compound  symmetry  system  theory  remark  result
isolated H atom on pristine Pnma-NiSi(010) (b < a, c)  -  -  RPBE  the same calculation in r2SCAN+rVV10 missed its lab check on barriers; probably depends on the cell's size; the thin slab distorts; the surface is metastable, as it has a lower form  hopping diffusion barrier in the easiest direction 0.710 eV; hopping diffusion barrier in the second easiest direction 0.751 eV
amorphous 4:2:3 indium-gallium-zinc oxide  -  O atom (bonded to 2 In, 1 Ga and 1 Zn; 2.66 Å from the defect) at an O vacancy with one H 3.4 Å away (charge -1; as H on metal; the missing O was bonded to 1 In, 1 Ga and 2 Zn; the metals nearest to the vacant site are In at 1.4 Å, In at 2.1 Å, In at 2.1 Å, Zn at 3.0 Å and Ga at 3.4 Å)  r2SCAN  such values missed their lab check; a learned potential made the glass; metals trap two of the electrons, and in HSE06 such forms are almost never as stable as charge +1  quadrupole coupling C_Q of ¹⁷O 2.11 MHz; field-gradient asymmetry η 0.85
the gas-phase protolysis TaH3Cp2 + HI → TaH3CpI + CpH  -  -  PW6B95-D3(BJ)//ωB97X-D3(BJ)  the same calculation in ωB97M-V missed its lab check on transition metals' reaction enthalpies  reaction enthalpy at 298 K 86.9 kJ/mol
amorphous In-Ga oxide (In:Ga = 1:2)  -  mean spectrum of 8 random O atoms, defect-free, quenched sample 1, 1 eV broadening, energy scale calibrated to ZnO's measured peak  r2SCAN with half a core hole  such values missed their lab check; a learned potential made the glass  onset of the O K-edge absorption (where the cross-section reaches 0.25 Mb) 532.32 eV; centroid of the O K-edge absorption (over 528 to 548 eV) 538.92 eV; peak energy of the O K-edge absorption (1st of 2 peaks) 535.0 eV; peak energy of the O K-edge absorption (2nd of 2 peaks) 538.9 eV
InAl$_{3}$P$_{4}$  P$\bar{4}$3m, no. 215  interstitial Ag atom (Ag$_{i}$), atomically ordered alloy  HSE06  a lower state may be missing; less sure for a partly filled d or f shell; a charge may not be stable; the host's gap may be too narrow; this method missed its lab check  transition level above valence band (0/-1) 2.39 eV; transition level below conduction band (0/-1) 0.01 eV
NiF$_{2}$ surface with (110) orientation  -  reaction Ni* + 2 F* + 2 HNMe2(g) → Ni vacancy + Ni(NMe2)2(g) + 2 HF(g) at a top Ni atom (originally bonded to 5 F), 1.20 nm² slab cell  HSE06-D3(BJ)//r2SCAN+rVV10  r2SCAN+rVV10 missed its lab check on which materials etch; its electronic state is in doubt  overall reaction energy per atom removed 5.98 eV
hexagonal GaN  -  F-Fe pair (F$_{N}$–Fe$_{Ga}$), charge +2, spin 5/2, about Cs symmetry, nucleus: F with 1 Fe at 2.10 Å and 3 Ga at 2.21 to 2.31 Å, part of the defect, 2.1 Å from the atom with the most spin  PBEsol on HSE06 geometries  -  net spin on the atom (in its Voronoi cell) 0.083 electrons
single Nb atom adsorbed on Mo(100)  -  -  RPBE  the same calculation in r2SCAN+rVV10 missed its lab check on metal adatoms  adsorption energy from the free atom (negative if bound) -6.570 eV
reaction Ru(dmpd)* → Ru* + dmpd* on Ru(10-15) precovered with 13.3 O per nm²  -  1.35 nm² cell, dmpd: 2,4-dimethylpentadienyl  harmonic transition-state theory on rev-vdW-DF2  this method missed its lab check on clean surfaces' barriers; the surface itself rearranges; the layer rearranges into a higher form than its reference, and a lower one may exist; the search may have missed a lower arrangement of the layer; only an estimate, as no saddle converged  log10 of the forward rate constant in s⁻¹ (200 °C) -21.0; log10 of the forward rate constant in s⁻¹ (300 °C) -15.0; log10 of the forward rate constant in s⁻¹ (400 °C) -10.8
O vacancy with added S near the amorphous SiO$_{2}$/amorphous InGaZnO$_{4}$ interface  -  d$_{int}$ = 3.3 Å (in a-InGaZnO$_{4}$, from interface #1)  HISS  one site in one model; a metastable level in HSE06; includes a wider rearrangement of the stack; an unsure charge correction; its depth differs with its charge; the same calculation in HSE06 missed its lab check  transition level above valence band of amorphous InGaZnO4 (+3/+2) 1.94 eV
interstitial H near the interface of amorphous HfO2 on monolayer WS2  -  0.4 Å into the monolayer WS2 from interface 1, bonded to 1 O at charge +1, bonded to 1 Hf at charge -1  TASK  one site in one model; a metastable level in HSE06; its depth differs with its charge; the same calculation in HSE06 missed its lab check  transition level above valence band of monolayer WS2 (0/-1) 0.59 eV
β-Si$_{3}$N$_{4}$(0001) with 6.0 NH$_{2}$/nm² and 6.0 NH/nm²  -  band of the scissor of NH2 bonded to Si (mixed with the scissor of NH2 bonded to Hf; the lower in wavenumber of 2 such; one mode per cell) at the reacting site before the step N-HfCl(NH2)2* + NH3 → N-Hf(NH2)3* + HCl (earlier: HfCl4 binds at N-H and loses Cl as HCl, then NH3 replaces the grafted group's Cl with NH2, releasing HCl (twice)), 1.5 nm² per periodic cell  PBEsol  such values missed their lab check in r2SCAN+rVV10  harmonic wavenumber 1444 cm-1
surface reaction HCOOH(ads) → CHOH(ads) + O(ads) on Ir(111) precovered with 1.2 ethylcyclopentadienyl groups per nm²  -  slab cell with a surface area of 1.61 nm²  optB88-vdW//rev-vdW-DF2  the same calculation in rev-vdW-DF2 missed its lab check on clean surfaces' barriers  activation barrier from the adsorbed reactant 0.75 eV; reverse activation barrier from the separately adsorbed products 0.54 eV
hydroxyl-covered monoclinic HfO$_{2}$(001) with a bridging OH density of 7.6 × 10¹⁴ cm⁻²  -  N atom (in C11H24N3Zr; bonded to 2 C and Zr) of reacted ZrCp(NMe2)3 (turned into C11H24N3Zr (with H from the slab, on Hf and O)), adsorption density 0.95 nm⁻²  HSE06 ΔSCF on r2SCAN+rVV10 geometries  not checked against measurements; other products may be lower  core-level N 1s binding-energy shift (relative to N bonded to 2 C and Zr in gaseous ZrCp(NMe2)3, a mean over 3 such atoms) -0.16 eV
Sn(OH)$_{2}$F-OSn(OH)$_{3}$ (SnO$_{2}$ cluster model) + HF + H$_{3}$O⁺ at TS1 of aqueous Sn-O bond cleavage  -  3 further explicit waters, etchant at 1 mol/L, its parts already together, a path on which the metal first binds the new group; at this point: Sn-F forms and 2 H transfers  B3LYP-D4/C-PCM  -  magnitude of the imaginary frequency 55 cm-1
substitutional F at the O site in a-InGaZnO with In:Ga:Zn = 2:1:1  -  site average  HISS + transition-state theory with r2SCAN prefactors  a learned potential made the glass; not checked against measurements; a lower hop is often missed; one hop doesn't show how mobile it is  log10 of the lowest-barrier hop's rate per second (charge +1, F moves to another place, at 100 °C) -14.0; log10 of the lowest-barrier hop's rate per second (charge +1, F moves to another place, at 250 °C) -6.1; log10 of the lowest-barrier hop's rate per second (charge +1, F moves to another place, at 400 °C) -1.7
periclase (MgO)  -  Bi substituting for Mg (Bi$_{Mg}$), q = +3, no scattering by free electrons or holes  r2SCAN + T-matrix and Boltzmann transport  this method missed its lab check on dopants that give free carriers; the defect's scattering is probably a little low  lattice thermal conductivity at 300 K (1e17 defects/cm³) 53.7 W/(m K); lattice thermal conductivity at 300 K (1e18 defects/cm³) 53.2 W/(m K); lattice thermal conductivity at 300 K (1e19 defects/cm³) 49.2 W/(m K); lattice thermal conductivity at 300 K (1e20 defects/cm³) 32.2 W/(m K); lattice thermal conductivity at 300 K (1e21 defects/cm³) 10.9 W/(m K)
clean Al(110) surface after addition of 1.1 Cl/nm²  -  recoil ejection of AlCl from the surface, kick along the outward normal to the group fragment of 1 Al and 1 Cl as a whole, which has 7 Al-Al bonds to the surface and whose Al lies 2.15 Å below the highest atom, 0.90 nm² cell at 0 K, one trajectory after a recoil of 2.704 eV  r2SCAN molecular dynamics  -  largest displacement in the slab (as the fragment of 1 Al and 1 Cl comes clear) 0.15 Å
bare Ta(110)  -  ordered monolayer of the carboxylic acid C12H22O2 (R-COOH → RCOO* + ½ H2, R = undec-10-enyl), 5.21 molecules per nm², 2 per cell  rev-vdW-DF2  this kind of calculation missed its lab check; a carboxylate has bent over, and binds through its carbon too  monolayer thickness (from the uncoated surface's top atom to the molecules', not counting H) 14.1 Å
surface reaction CH$_{2}$CH(ads) + O(ads) → CH$_{2}$C(ads) + OH(ads) on Rh(100)  -  -  harmonic transition-state theory on r2SCAN+rVV10//rev-vdW-DF2  the same calculation in rev-vdW-DF2 missed its lab check on barriers  log10 of the forward rate constant in s⁻¹ (200 °C, per site at unit coverages) 2.4; log10 of the forward rate constant in s⁻¹ (300 °C, per site at unit coverages) 4.2; log10 of the forward rate constant in s⁻¹ (400 °C, per site at unit coverages) 5.5; log10 of the backward rate constant in s⁻¹ (300 °C, per site at unit coverages) 1.1
the gas-phase ligand exchange NbF5 + BBr3 → NbBrF4 + BBr2F  -  -  ωB97X-D3(BJ)  -  Nb-Br distance (new bond in the first product) 2.40 Å; Nb-Br Mayer bond order (new bond in the first product) 1.13; Hirshfeld charge on the Nb in the first product 1.02 e; B-F distance (new bond in the second product) 1.31 Å; B-F Mayer bond order (new bond in the second product) 1.29; Hirshfeld charge on the B in the second product 0.20 e
bixbyite In$_{2}$O$_{3}$  -  N-Zn pair (N$_{O}$–Zn$_{In}$), charge +1, spin 1/2, on the In site with 6 O at a mean 2.19 Å, about C1 symmetry, nucleus: In with 5 O at 2.09 to 2.19 Å, 3.44 Å from the atom with the most spin  r2SCAN on HSE06 geometries  the isotropic part lacks core polarization  isotropic ¹¹⁵In hyperfine coupling a -8.36 MHz; axial ¹¹⁵In hyperfine coupling b (A∥ = a + 2b) 1.51 MHz
amorphous 3:2:1 indium-gallium-zinc oxide  -  Zn atom (bonded to 5 O; 3.02 Å from the defect) at an O vacancy holding one H (charge -1; as H on metal; the missing O was bonded to 1 In, 1 Ga and 2 Zn; nearest metals Ga at 1.8 Å, Zn at 1.8 Å, In at 2.4 Å, Zn at 2.4 Å and Ga at 2.6 Å)  r2SCAN  such values missed their lab check; a learned potential made the glass; it may ionize in a larger cell; metals trap two of the electrons, and in HSE06 such forms are almost never as stable as charge +1  quadrupole coupling C_Q of ⁶⁷Zn -8.5 MHz; field-gradient asymmetry η 0.75
Pd$_{2}$Al$_{3}$  P$\bar{3}$m1, no. 164  free-standing [2$\bar{1}$$\bar{1}$0] NW (diameter 0.58 nm), 7-atom Al$_{4}$Pd$_{3}$ repeat unit, axial transport at 300 K  RPBE on rescaled r2SCAN geometries  not checked against measurements  ballistic conductance 4.47 G₀; ballistic conductance per cross-sectional area 1.28 ×10¹⁵ S/m²; ratio to the bulk's ballistic conductance per area 2.34; ratio to the bulk's conductivity (at the same constant relaxation time) 1.86
amorphous Al3O3N  -  one Kr atom, at one cell's lowest site, centred 1.56 Å from the nearest atom of the undisturbed glass, closest contact Kr to O 2.78 Å  r2SCAN+rVV10  not checked against measurements; a learned potential made the glass; bonds of the glass change  solution energy (from the free gas, negative if bound) 2.22 eV; zero-point correction to the solution energy 0.03 eV
clean Pt(111)  -  Cl atom (bonded to 3 Pt of the surface) of the adsorbed product of the step AlCl3 → AlCl2* + Cl*, adsorption density 0.94 nm⁻²  r2SCAN ΔSCF on r2SCAN+rVV10 geometries  its lab check passed, but had no case like this; the program warned about the relaxation's electronic state; the product may have lower forms  core-level Cl 2p3/2 binding energy (from the Fermi level, calibrated to one measured line) 198.44 eV
hydroxylated TiO$_{2}$(001) (anatase), 4.7 terminal OH nm⁻²  -  etch step *Ti + *OH + HCl(g) → *Ti-Cl + H2O(g) (HCl turning OH into H2O), 1.28 nm² slab cell  RPBE//r2SCAN+rVV10  not checked against measurements  activation barrier (from the adsorbed state) 0.65 eV; transition-state energy (relative to the separated reactants) 0.44 eV; reverse barrier (from the adsorbed products) 0.11 eV
Cl-terminated Ge(110)  -  reaction GeCl2(g) + Cl* → GeCl3* (insertion in a surface bond) at a surface Ge atom, in-plane supercell area 1.36 nm²  transition-state theory on ωB97M-V//r2SCAN+rVV10 with a CCSD(T) cluster correction  not checked against measurements; includes the strain of a crowded layer  log10 of the rate of crossing the barrier in s⁻¹ (from the gas at 1 Torr, per free site, 300 °C) -7.7; log10 of the rate of crossing the barrier in s⁻¹ (from the gas at 1 Torr, per free site, 400 °C) -6.4; log10 of the rate of crossing the barrier in s⁻¹ (from the gas at 1 Torr, per free site, 500 °C) -5.5; log10 of the rate constant of crossing the barrier in s⁻¹ (from the adsorbed state, 300 °C) -0.1; log10 of the rate constant of crossing the barrier in s⁻¹ (from the adsorbed state, 400 °C) 1.6; log10 of the rate constant of crossing the barrier in s⁻¹ (from the adsorbed state, 500 °C) 2.8
HfZrO$_{4}$  Pc, no. 7  oxygen–zirconium divacancy (V$_{O}$–V$_{Zr}$), O site, 2 Hf + 1 Zr neighbours at a mean 2.11 Å, net moment 1 μB at charge +1 and 0 μB at charge 0, metastable form at charge 0  HSE06  such values missed their lab check  emission width at 0 K (electron capture at charge +1) 0.62 eV
VSi2  P6222  He trapped at a vacancy of Si  r2SCAN+rVV10 on rescaled r2SCAN geometries  not checked against measurements  log10 of the vacancies per host atom needed to trap half of the He (100 °C) -44.5; log10 of the vacancies per host atom needed to trap half of the He (400 °C) -24.7; log10 of the vacancies per host atom needed to trap half of the He (800 °C) -15.5
Ce-substituted Zn$_{0.67}$Mg$_{0.33}$O in the rocksalt structure (cation-site occupancy: 2.08% Ce, 2.08% compensating vacancies)  -  relaxed lattice parameters and positions (zero stress), one Zn$_{30}$Mg$_{16}$CeO$_{48}$ SQS, no configurational averaging  HSE06 on r2SCAN+rVV10 geometries  the same calculation in r2SCAN+rVV10 missed its lab check  energy relative to the wurtzite phase 89.1 meV per formula unit
wurtzite AlN  P63mc  Sc on Al's site next to a vacancy of Al, charge -2, spin 1/2, about C1 symmetry  DD-PBE0 on HSE06 geometries  -  net spin on all the Al atoms 0.01 electrons; net spin on all the N atoms 0.99 electrons; net spin on all the Sc atoms 0.00 electrons